Simulation summary

Fe3Mn3Ge2 in P-6m2, -4.5% uniaxial strain parallel to [0001] by PBE -> near-Fermi-level density of states (DOS, window half-width ≈ 0.2 eV) 0.674 states/eV per atom, DOS spin polarization near EF 21.23 %, highest spin magnetic moment among all atomic sites 1.919 μB
NiFe3B4 in Cm by PBE -> average volume per atom 8.0 Å^3/atom